1. K3NaTeSeO8 [No. 156]: DFT-PBEsol formation energy from the elements -1.42 eV atom⁻¹
2. ordered Sn0.75Ge0.25S0.5Se1.5, atomically thin sheet: PET-MAD-S 1.6 (machine-learned potential) formation energy from the elements -0.34 eV atom⁻¹
3. TiPtGe2 [No. 26]: DFT-PBE formation energy from the elements -0.45 eV atom⁻¹
4. CdCl2 [No. 166], atomically thin sheet, 1 layer: vdW-DF-cx formation energy from the elements -1.25 eV atom⁻¹
5. Sn2Sb2Te5 [No. 160]: rev-vdW-DF2 formation energy from the elements -0.19 eV atom⁻¹
6. Ga3AsP2 [No. 9]: r²SCAN+rVV10 formation energy from the elements -0.49 eV atom⁻¹
7. CdMg3Zn2O6 [P1]: DFT-PBEsol formation energy from the elements -2.02 eV atom⁻¹
8. GaSb3SeTe5 [No. 6]: DFT-r2SCAN (remark: doubtful: it includes the strain energy of another functional's geometry) formation energy from the elements -0.18 eV atom⁻¹